DFT (r2SCAN) gives CuSi$_{2}$ (I-4m2, no. 119) an energy of formation of 0.04 eV per atom.
r2SCAN+U predicts that Al3CrO6 (R3) has an energy of formation of -3.13 eV per atom.
derived from DFT (r2SCAN) gives Sr3Al3N5 (P-1) a band gap of the r2SCAN run from which G0W0 starts of 2.74 eV.
r2SCAN+U predicts that Zn$_{2}$Fe$_{7}$O$_{12}$ (Imm2, no. 44) has a largest atomic moment of 4.02 μB, a magnetisation of 1.33 T and a lead of parallel spins over the best other order of -46 meV per magnetic atom.
DFT (r2SCAN) predicts that AuGaZrO$_{4}$ (C2/c, no. 15) has a calculated least direct gap of 1.50 eV.
DFT (r2SCAN) predicts that CaNi5H7 (P63mc) has a density of 5.46 g/cm³, an energy above competing phases of 49 meV/atom, a cohesive energy of 3.39 eV/atom and a states at Fermi level of 0.37 per eV per atom.
DFT (r2SCAN) gives NaLiCuOF$_{2}$ (P1, no. 1) a density of 3.94 g/cm³ and an energy above competing phases of 56 meV/atom.
DFT (r2SCAN) gives Sc4MgSi2 (P4/nmm) a volume of 20.8 Å³ per atom.